Calculations on the (100) surface plane of hafnium zirconium carbide (HfZrC) (#31) (d_slab = 6.6 Å) with r2SCAN meta-GGA (remark: doubtful: it includes the strain energy of another functional's geometry) yield a γ_surf of 2.61 J m⁻². Calculations on the CsCl-type RuAl(110) surface (d_slab = 12.6 Å) with PET-MAD-S 1.6 (machine-learned potential) yield a γ_surf of 2.45 J m⁻². Calculations on the orthorhombic SrZrO3(001) surface (#62) (d_slab = 8.6 Å) with GGA-PBE (remark: doubtful: it includes the strain energy of another functional's geometry) yield a γ_surf of 1.19 J m⁻². With RPBE, we obtain for the (001) surface of MnGe (P213) (6.9 Å film) (remark: doubtful: it includes the strain energy of another functional's geometry) a γ_surf of 0.89 J m⁻². Calculations on the ordered Ge0.5Si0.5O2(100) surface (#113) (d_slab = 6.5 Å) with rigid-ion Morse (force field) yield a γ_surf of 1.90 J m⁻². Calculations on the ordered In0.8Ga0.2Sb(100) surface (#119) (d_slab = 4.6 Å) with GGA-PBE yield a γ_surf of 0.31 J m⁻². Calculations on the TiSiO4(010) surface (#65) (d_slab = 9.4 Å) with MACE-MPA-0+D3(BJ) (machine-learned potential) yield a γ_surf of 1.35 J m⁻². Calculations on the (11-20) surface plane of cadmium tin antimonide (CdSnSb2) (#160) (d_slab = 9.4 Å) with MACE-MPA-0 (machine-learned potential) yield a γ_surf of 0.30 J m⁻². Calculations on the L1₀-ordered AuAg(110) surface (d_slab = 8.2 Å) with PET-OMat-S (machine-learned potential) yield a γ_surf of 0.84 J m⁻². With GGA-PBEsol, we obtain for the (100) surface plane of potassium lanthanum hafnium oxide (KLaHf2O6) (#121) (d_slab = 8.5 Å) a γ_surf of 1.20 J m⁻². Calculations on the (100) surface of PtPdSi2 (Pmn21) (7.1 Å film) with GGA-PBEsol (remark: doubtful: it includes the strain energy of another functional's geometry) yield a γ_surf of 1.61 J m⁻². Calculations on the intermetallic Cu2MnSn(001) surface (#63) (d_slab = 8.6 Å) with WC (remark: doubtful: it includes the strain energy of another functional's geometry) yield a γ_surf of 1.17 J m⁻².